| crystal | system | functional | remark | Bader charge of Hf (ground state) [e] | Bader charge of Hf (with the core hole, counting its charge) [e] |
|---|---|---|---|---|---|
| aminated monoclinic HfO2(001), with 3.8 bridging NH2 and 3.8 bridging OH per nm² | surface Hf atom (bonded to 5 O, and to O of the adsorbate; 1.4 Å below the adsorbate-free surface's top heavy atom) beside reacted atomic O (turned into H2NO (with NH2 from the slab, on Hf)), coverage 0.95 per nm² | r2SCAN on r2SCAN+rVV10 geometries | the surface is metastable, as it has a lower form; other products may be lower | 2.60 | 2.73 |